Computed values

Within r2SCAN+rVV10, W7MoSe16 [P-6m2, no. 187] is found to have a formation energy of -0.6 eV/atom.

Within HSE06, Li16MgFe8B7O32 [P1, no. 1] is found to have a formation energy of -2.1 eV/atom.

CdRuTe4 [P2/m, no. 10] was studied in r²SCAN, where its formation energy equals -0.2 eV/atom.

Within r²SCAN, Co3Sn7 [Im-3m, no. 229] is found to have a formation energy of 0.1 eV/atom.

RhSbS [P213] was studied in r2SCAN+rVV10, where its formation energy equals -0.7 eV/atom.

Within r²SCAN, Co16ZnSi15 [Fm-3m, no. 225] is found to have a formation energy of -0.3 eV/atom.

Within r2SCAN+rVV10, Na6Si2Se7 [C2/c, no. 15] is found to have a formation energy of -1.1 eV/atom.

Ge2TeS [P2_1/m, no. 11] was studied in r²SCAN, where its formation energy equals -0.1 eV/atom.

Within r²SCAN, Sc3Ni2In4H [P-6, no. 174] is found to have a formation energy of -0.6 eV/atom.

BaMg2(AsO4)2 [R-3] was studied in r²SCAN, where its formation energy equals -2.4 eV/atom.

Pb7Ni8SnI8O48 [C2] was studied in HSE06, where its formation energy equals -0.7 eV/atom.

Within r²SCAN, Mn7AuN2 [P4/mmm, no. 123] is found to have a formation energy of -0.4 eV/atom.